Computed values

H3PO4 attack on a Ti(OH)3-OTi(OH)3 cluster representing TiO2 with Ti–O bond rupture in aqueous medium, 4 extra explicit H2O, [etchant] = 1 M, incoming ligand coordinates to the metal first; PBE0-D3(BJ)/SMD//B3LYP-D4 (remark: this method missed its lab check; the change with temperature is unreliable; a lower path may exist; the metal has fewer neighbors than in many solids, so may react far more easily than its film; the metal may hold too few waters; ωB97M-V's barriers on metals are below measured ones; forms with a further bridge, which can be much lower, were left out); log10 of the Eyring rate per bond in s⁻¹ (80 °C, 1 mol/L of etchant) 5.5; log10 of the Eyring rate per bond in s⁻¹ (160 °C, 1 mol/L of etchant) 6.1
Sn-N cleavage by aqueous HF2⁻ etchant on surface-oxidized Sn nitride (surface cluster model Sn(OH)3-NHSn(OH)3), 3 extra explicit H2O, [etchant] = 1 M, incoming ligand coordinates to the metal first; ωB97M-V/C-PCM//B3LYP-D4 (remark: this method missed its lab check; the change with temperature is unreliable; the metal has fewer neighbors than in many solids, so may react far more easily than its film; the metal may hold too few waters; ωB97M-V's barriers on metals are below measured ones; forms with a further bridge, which can be much lower, were left out); log10 of the Eyring rate per bond in s⁻¹ (80 °C, 1 mol/L of etchant) 2.1
Ge-H bond cleavage of cluster GeH(SiH3)2-H (SiGe model) by OH⁻(aq) with N(CH3)4⁺(aq), reactants plus 3 explicit H2O, preformed etchant complex conc. 1 M, direct non-adduct route; ωB97M-V/C-PCM//B3LYP-D4 (remark: this method missed its lab check; the change with temperature is unreliable; rough, as its top isn't a saddle; ωB97M-V's barriers for Ge and SiGe are far above those from measured etch rates); log10 of the Eyring rate per bond in s⁻¹ (80 °C, 1 mol/L of preassociated etchant) -7.4
Si-O bond cleavage in Si(CH2CH2CF3)(OH)2-OSiH3 by HF2⁻ in water (cluster model of a low-k film or silane monolayer), 3 added explicit waters, c(etchant) = 1 mol/L, along the associative path; PBE0-D3(BJ)/SMD//B3LYP-D4 (remark: this method missed its lab check; the change with temperature is unreliable); log10 of the Eyring rate per bond in s⁻¹ (80 °C, 1 mol/L of etchant) 2.0
the aqueous cleavage of the Si-O bond of Si(CH2OH)(OH)2-OSiH3 (a cluster model of a low-k film or a silane's monolayer) by water, 3 further explicit waters, in pure water, associative path; ωB97M-V/C-PCM//B3LYP-D4 (remark: this method missed its lab check; the change with temperature is unreliable); log10 of the Eyring rate per bond in s⁻¹ (80 °C, in pure water) -1.5; log10 of the Eyring rate per bond in s⁻¹ (160 °C, in pure water) -0.8
the aqueous cleavage of the In-P bond of In(OH)2(H2O)-PH2 (a cluster model of InP) by water, 6 further explicit waters, in pure water, hydrolysis; r²SCAN-D4/SMD//B3LYP-D4 (remark: this method missed its lab check; the change with temperature is unreliable; the metal has fewer neighbors than in many solids, so may react far more easily than its film; the metal may hold too few waters; ωB97M-V's barriers on metals are below measured ones); log10 of the Eyring rate per bond in s⁻¹ (80 °C, in pure water) 0.5; log10 of the Eyring rate per bond in s⁻¹ (160 °C, in pure water) 2.9
aqueous cleavage of the Si-O bond of Si-OH at a corner of the cage Si4O6, whose other corners bear H (a cluster model of SiO2) by water, model with 3 extra explicit waters, reacting associatively in pure water; ωB97M-V/C-PCM//B3LYP-D4 (remark: this method missed its lab check; the change with temperature is unreliable); log10 of the Eyring rate per bond in s⁻¹ (80 °C, in pure water) 2.9; log10 of the Eyring rate per bond in s⁻¹ (160 °C, in pure water) 3.1
the aqueous oxidation of the Si-Ge bond of Si(GeH3)2(OH)-GeH3 (a cluster model of SiGe) by H2O2 with F⁻, 3 further explicit waters, etchant at 1 mol/L, its parts already together, multistep oxidation; ωB97M-V/C-PCM//B3LYP-D4 (remark: this method missed its lab check; the change with temperature is unreliable; ωB97M-V's barriers for Ge and SiGe are far above those from measured etch rates); log10 of the Eyring rate per bond in s⁻¹ (80 °C, 1 mol/L of preassociated etchant) 1.6
the aqueous cleavage of the Si-Si bond of SiH3-SiH3 (a cluster model of silicon) by OH⁻, no further explicit waters, etchant at 1 mol/L, associative path; LC-ωPBE-D3(BJ)/SMD//B3LYP-D4 (remark: this method missed its lab check; the change with temperature is unreliable; the vibrations don't confirm a saddle; with so few waters the barrier may be far off); log10 of the Eyring rate per bond in s⁻¹ (80 °C, 1 mol/L of etchant) 7.2
the aqueous cleavage of the Zr-O bond of Zr(OH)F2-OZr(OH)3 (a cluster model of ZrO2) by F⁻, 3 further explicit waters, etchant at 1 mol/L, a path on which the metal first binds the new group; r²SCAN-D4/SMD//B3LYP-D4 (remark: this method missed its lab check; the change with temperature is unreliable; the metal has fewer neighbors than in many solids, so may react far more easily than its film; the metal may hold too few waters; ωB97M-V's barriers on metals are below measured ones; forms with a further bridge, which can be much lower, were left out); log10 of the Eyring rate per bond in s⁻¹ (80 °C, 1 mol/L of etchant) 3.9
aqueous cleavage of the Si-O bond of SiH2(SiH3)-OH (a cluster model of silicon) by F⁻, 3 added explicit waters, c(etchant) = 1 mol/L, along the associative path; ωB97M-V/SMD//B3LYP-D4 (remark: this method missed its lab check; the change with temperature is unreliable; rough, as its top isn't a saddle); log10 of the Eyring rate per bond in s⁻¹ (80 °C, 1 mol/L of etchant) -1.6
HF attack on a MoO2(OH)-OMoO2OH cluster representing MoO3 with Mo–O bond rupture in aqueous medium, 4 extra explicit H2O, [etchant] = 1 M, incoming ligand coordinates to the metal first; r²SCAN-D4/SMD//B3LYP-D4 (remark: this method missed its lab check; the change with temperature is unreliable; the metal has fewer neighbors than in many solids, so may react far more easily than its film; the metal may hold too few waters; ωB97M-V's barriers on metals are below measured ones; forms with a further bridge, which can be much lower, were left out); log10 of the Eyring rate per bond in s⁻¹ (80 °C, 1 mol/L of etchant) 6.7
the aqueous cleavage of the Hf-O bond of Hf(OH)3-OTi(OH)3 (a cluster model of doped or mixed HfO2) by acid hydrolysis with H3O⁺, 3 further explicit waters, etchant at 1 mol/L, hydrolysis; r²SCAN-D4/SMD//B3LYP-D4 (remark: this method missed its lab check; the change with temperature is unreliable; the metal has fewer neighbors than in many solids, so may react far more easily than its film; the metal may hold too few waters; ωB97M-V's barriers on metals are below measured ones; forms with a further bridge, which can be much lower, were left out); log10 of the Eyring rate per bond in s⁻¹ (80 °C, 1 mol/L of etchant) 3.6; log10 of the Eyring rate per bond in s⁻¹ (160 °C, 1 mol/L of etchant) 5.1
Si-Si bond-breaking attack of NH2O⁻(aq) on the SiH2F-SiH3 cluster model of silicon, 3 added explicit waters, c(etchant) = 1 mol/L, along the associative path; ωB97M-V/C-PCM//B3LYP-D4 (remark: this method missed its lab check; the change with temperature is unreliable; rough, as its top isn't a saddle); log10 of the Eyring rate per bond in s⁻¹ (80 °C, 1 mol/L of etchant) 1.2
OH⁻-mediated scission of the Si–Sb bond in Si(OH)3–SbH2 in water (Si:Sb cluster model), 3 added explicit waters, c(etchant) = 1 mol/L, along the associative path; LC-ωPBE-D3(BJ)/SMD//B3LYP-D4 (remark: this method missed its lab check; the change with temperature is unreliable); log10 of the Eyring rate per bond in s⁻¹ (80 °C, 1 mol/L of etchant) 4.6
aqueous Ge(SiH3)(OH)F-SiH3 + F⁻ reaction (Ge–Si cleavage, SiGe cluster model), 3 added explicit waters, c(etchant) = 1 mol/L, along the associative path; ωB97M-V/C-PCM//B3LYP-D4 (remark: this method missed its lab check; the change with temperature is unreliable; B3LYP-D4 and ωB97M-V disagree, so the saddle may be misplaced; ωB97M-V's barriers for Ge and SiGe are far above those from measured etch rates); log10 of the Eyring rate per bond in s⁻¹ (80 °C, 1 mol/L of etchant) -6.5
reaction of the HF2⁻ anion with SiF3–OSiH3 (model compound for SiO2) that cleaves the Si–O linkage in water, 6 added explicit waters, c(etchant) = 1 mol/L, along the associative path; ωB97M-V/C-PCM//B3LYP-D4 (remark: this method missed its lab check; the change with temperature is unreliable); log10 of the Eyring rate per bond in s⁻¹ (80 °C, 1 mol/L of etchant) 6.3
SiH(OH)2–GeH3 + H2O (aqueous Si–Ge cleavage assisted by NH3, SiGe cluster model), 3 added explicit waters, c(etchant) = 1 mol/L, along the associative path; LC-ωPBE-D3(BJ)/SMD//B3LYP-D4 (remark: this method missed its lab check; the change with temperature is unreliable; ωB97M-V's barriers for Ge and SiGe are far above those from measured etch rates); log10 of the Eyring rate per bond in s⁻¹ (80 °C, 1 mol/L of etchant) 3.6
acid hydrolysis of the Si–O bond in the SiO2 cluster model Si(OH)F2-OSiH3 by aqueous H3O⁺, 2 added explicit waters, c(etchant) = 1 mol/L, along the associative path; PBE0-D3(BJ)/SMD//B3LYP-D4 (remark: this method missed its lab check; the change with temperature is unreliable; probably too high, as the hydronium must stay beside the bond); log10 of the Eyring rate per bond in s⁻¹ (80 °C, 1 mol/L of etchant) 0.1; log10 of the Eyring rate per bond in s⁻¹ (160 °C, 1 mol/L of etchant) 0.7
neutral hydrolysis of the Si-O bond of Si(C6H5)(OH)2-OSiH3 in water (cluster model of a low-k film or silane monolayer), model with 3 extra explicit waters, reacting associatively in pure water; r²SCAN-D4/SMD//B3LYP-D4 (remark: this method missed its lab check; the change with temperature is unreliable); log10 of the Eyring rate per bond in s⁻¹ (80 °C, in pure water) 0.1; log10 of the Eyring rate per bond in s⁻¹ (160 °C, in pure water) 0.7
the aqueous cleavage of the Si-C bond of Si(OH)3-CH3 (a cluster model of a low-k organosilicate) by HF2⁻, 2 further explicit waters, etchant at 1 mol/L, associative path; ωB97M-V/C-PCM//B3LYP-D4 (remark: this method missed its lab check; the change with temperature is unreliable); log10 of the Eyring rate per bond in s⁻¹ (80 °C, 1 mol/L of etchant) -11.5
H3PO4(aq) cleavage of Si-O in Si(CH2CH2CF3)(OH)2-OSiH3, a model cluster for a low-k film or a monolayer of silane, 3 added explicit waters, c(etchant) = 1 mol/L, along the associative path; LC-ωPBE-D3(BJ)/SMD//B3LYP-D4 (remark: this method missed its lab check; the change with temperature is unreliable; a lower path may exist); log10 of the Eyring rate per bond in s⁻¹ (80 °C, 1 mol/L of etchant) -0.3; log10 of the Eyring rate per bond in s⁻¹ (160 °C, 1 mol/L of etchant) 0.1
aqueous cleavage of the Ga-N bond of [Ga(OH)3-NH2]⁻ (a cluster model of GaN in an alkali) by F⁻, 3 extra explicit H2O, [etchant] = 1 M, incoming ligand coordinates to the metal first; LC-ωPBE-D3(BJ)/SMD//B3LYP-D4 (remark: this method missed its lab check; the change with temperature is unreliable; continuum solvation is poor at so high a charge; the metal has fewer neighbors than in many solids, so may react far more easily than its film; the metal may hold too few waters; ωB97M-V's barriers on metals are below measured ones); log10 of the Eyring rate per bond in s⁻¹ (80 °C, 1 mol/L of etchant) 3.0
Si-Si bond oxidation in an aqueous medium with HO2⁻ as the oxidant (silicon represented by a SiH2(SiH3)-SiH3 cluster), 2 extra explicit H2O, [etchant] = 1 M, multistep oxidation pathway; PBE0-D3(BJ)/SMD//B3LYP-D4 (remark: this method missed its lab check; the change with temperature is unreliable); log10 of the Eyring rate per bond in s⁻¹ (80 °C, 1 mol/L of etchant) 3.9